Simulation summary

formula & symmetry & case & theory & remark & result \\
\hline
AlLa2Mg & P4/mmm, #123 & neutral La_Al defect, 32-site supercell, all Δμ = 0 relative to the elemental phases & r2SCAN+SOC & doubtful: it includes the strain energy of another functional's geometry & defect formation energy 1.0 eV \\
CaRuO3 & P6322 & In substituting for Ca, 1 in 6 & AM05 & - & N(E) within ~0.4 eV of EF 0.553 states/eV per atom \\
Pb3SeTe2 & Pmmn, #59 & (010) facet, 9.5 Å thin film & LDA & - & E_vac − E_CBM 4.2 eV \\
BiMgBaH & P3m1, #156 & - & r2SCAN & - & cell parameter a 4.828 Å; unit-cell parameter c 5.338 Å \\
PdIr4Nb5 & P4/mmm, #123 & - & r2SCAN & - & N(E) within ~0.2 eV of EF 0.777 states/eV per atom \\
PtIr2Fe & - & (100)-oriented film, ca. 8 Å thick & MS-B86bl & - & magnetic moment 0.9 μB/atom \\
PbPd2Sc2 & P4/mbm, #127 & In_Pb defect, 1 of 6 replaced & r2SCAN+SOC & - & N(E) within ~0.4 eV of EF 0.529 states/eV per atom \\
W & Pm-3n, #223 & Zr_W defect (12-fold site), 1 of 32 replaced & r2SCAN+SOC & - & N(E) within ~0.4 eV of EF 0.409 states/eV per atom \\
ZnCu3Au12 & P4/mmm, #123 & - & PBEsol & - & N(E) within ~0.4 eV of EF 0.291 states/eV per atom \\
VHf2S4Te2 & C2/m, #12 & two-dimensional crystal, 1 layer thick & HISS & - & magnetic moment 0.2 μB/atom \\
VGaO3 & Cmcm & (110) surface, 9.0 Å film & PBEsol & not the ground state & work function 4.6 eV \\
Hf4TiS10 & P-3m1 & neutral S interstitial, 45-atom cell & HSE06+D3(BJ) & - & calculated maximum gap around the Fermi energy 0.789 eV; calculated E_LUMO − E_HOMO 0.789 eV \\
TaNb2Se6H3 & Cm & - & r2SCAN+rVV10 & - & calculated Eg 1.7 eV \\
Zn6Ag3Au2 & C2/m, #12 & (100) facet, 18.7 Å thin film & PBEsol & - & surface energy per unit area 0.8 J m⁻² \\
Mg2C3 & C2/m, #12 & Li_Mg defect, 1 of 24 replaced & LDA & doubtful: it includes the strain energy of another functional's geometry & substitutional energy 0.8 eV \\
BaCaAs2 & P-6m2 & - & PBEsol & - & V/N 30 Å^3/atom \\